Simulation summary

4H-SiC (P63mc) with a substitutional V concentration of 1.3×10²¹/cm³ (2.78% of C lattice sites), periodic array of neutral dopants, site beside 4 Si (hexagonal), at the undoped r2SCAN lattice, site symmetry m, no spin-orbit coupling by TASK on r2SCAN geometries (remark: not checked against measurements; another form is close in energy, and other methods may prefer it) → calculated mean energy of the lowest majority-spin V d level in the gap (above the valence band edge) 0.45 eV, calculated bottom of the lowest majority-spin V d level in the gap (above the valence band edge) 0.27 eV, calculated top of the lowest majority-spin V d level in the gap (above the valence band edge) 0.61 eV, filling of the lowest majority-spin V d level in the gap 100 %, share on V of the lowest majority-spin V d level in the gap 49 %